Simulation summary

Q: What does DSH give for C₈H₆N₂S₆ (P2₁/c) (pressure: 1 GPa)?
A: The calculated direct gap Eg,dir is 1.677 eV.

Task: estimate the HSE06+D3(BJ) result for Hf₃SSe₅ (P31m).
Answer: calculated direct gap Eg,dir 2.097 eV

Q: What does HSE06 give for Mg5Zn3S8 (Pm)?
A: The calculated direct gap Eg,dir is 3.956 eV.

Task: estimate the B1WC result for Ba3Mg2Cu2As4 (P-3m1) (-1% uniaxial strain along [11-20]).
Answer: calculated direct gap Eg,dir 1.274 eV